Simulation summary

Q: What does DFT-r2SCAN give for the B_{C}–Mg_{C} complex in diamond (C) (charge +1, C3v symmetry, local vibrational mode: the only one, 2-fold degenerate)?
A: The harmonic wavenumber is 1379 cm-1, the harmonic wavenumber (from the fewer displacements used to compare functionals) is 1382 cm-1 and the harmonic wavenumber (¹⁰B in place of ¹¹B at the defect's B) is 1399 cm-1.